Calculations on RaTe₃ (space group P4̄2₁m) with PET-MAD-S 1.6 (machine-learned potential) (remark: doubtful: it relaxed to a cell whose proportions differ from the given one's by over 8%) yield a bulk modulus K of 26 GPa.

Calculations on Pt₂CoNiCu₂Al₄ (space group Cm) with PET-OMat-S (machine-learned potential) yield a bulk modulus K of 142 GPa.

Calculations on Cs₃OI (space group Pm3̄m) with N12 yield a bulk modulus K of 15 GPa.

Calculations on NdFeSi₃ (space group I4mm) with SevenNet-0 (machine-learned potential) yield a bulk modulus K of 110 GPa.

With CHGNet 0.3.0+D3(BJ) (machine-learned potential), we obtain for BaSnWO₆ (space group P312) a bulk modulus K of 72 GPa.

With PET-MAD-S 1.6+D3(BJ) (machine-learned potential), we obtain for ordered Mg₀.₂₅Cd₀.₅Hg₀.₂₅Te (space group P3m1) a bulk modulus K of 40 GPa.

Calculations on ZrPtGa₂ (space group Cmcm) with MACE-MPA-0 (machine-learned potential) yield a bulk modulus K of 139 GPa.

Calculations on ordered Ba₀.₅Ca₀.₅Ge₂O₅ (space group P1) with DFT-PBEsol yield a bulk modulus K of 115 GPa.

With DFT-PBEsol, we obtain for Zr2Cr3Ir (space group R-3m) a bulk modulus K of 217 GPa.

Calculations on NiAg₇ (space group Fm3̄m) with EAM (force field) yield a bulk modulus K of 113 GPa.

Calculations on PtZn₃ (space group P6₃/mmc) with DFT-PBEsol yield a bulk modulus K of 149 GPa.

With DFT-PBEsol, we obtain for MgSn₂As₂ (space group Cmc2₁) a bulk modulus K of 45 GPa.

Calculations on V₄AuCuC₂ (space group P6̄m2) with DFT-PBEsol yield a bulk modulus K of 202 GPa.

With DFT-HSE06, we obtain for ZrAlB₄ (space group Pmma) ((2,2) superlattice) a bulk modulus K of 228 GPa.

Calculations on Sr₃P₂ (space group P3̄m1) with DFT-PBEsol yield a bulk modulus K of 39 GPa.

Calculations on half-Heusler ScPtSb with PET-OMAD-S (machine-learned potential) yield a bulk modulus K of 110 GPa.